DFT results

monoclinic FeCoTe4 (space group P2/m, No. 10) was studied in r2SCAN+rVV10, where its unit-cell parameter a equals 5.652 Å, its lattice parameter b equals 3.731 Å, its c-axis lattice parameter equals 6.705 Å, its ρ equals 7.346 g/cm³, its average nearest-neighbor distance equals 2.554 Å and its lattice parameter β (conventional cell) equals 92.14 deg.
Within r2SCAN meta-GGA, Ti5Pd (space group P4/mmm) is found to have a unit-cell parameter a of 2.918 Å, a c-axis lattice parameter of 11.77 Å, a ρ of 5.731 g/cm³, an average nearest-neighbor distance of 2.819 Å and a smallest interatomic separation of 2.771 Å.
The As_N defect (site 1 of 4) in tetragonal In6GaN7 (space group I-4m2, No. 119) (14.3% As-doped) was studied in r2SCAN meta-GGA, where its unit-cell parameter a equals 3.586 Å, its c-axis lattice parameter equals 35.87 Å, its mean dopant–neighbour distance over the 4 closest atoms equals 2.483 Å and its volume change per atom equals 10.18 %.
The C_N defect in cubic V3PtN (space group Pm-3m, No. 221) (1 of 7 replaced) was studied in r2SCAN meta-GGA, where its unit-cell parameter a equals 3.914 Å, its mean dopant–neighbour distance over the 6 closest atoms equals 1.971 Å and its volume change per atom equals 0.356 %.